Calculated properties

Compound & Case & Functional & Remark & Change in Gibbs free energy on reaction at 1 bar per gaseous species and 25 °C [eV] & Change in Gibbs free energy on reaction at 1 bar per gaseous species and 400 °C [eV] & Change in Gibbs free energy on reaction at 1 bar per gaseous species and 900 °C [eV] \\
\hline
amorphous SiO2 of ordinary density, built by bond switching & reaction Si-O + H2 → Si-H + H-O of one molecule with one Si-O bond, at one 1.6 Å bond picked as typical, with the attacked Si bonded to 4 O, and the leaving O to 2 Si at an angle of 147° to the bond & r2SCAN+rVV10 & this method missed its lab check on reaction energies; the glass is a bond-switching model & 2.05 & 2.52 & 3.15 \\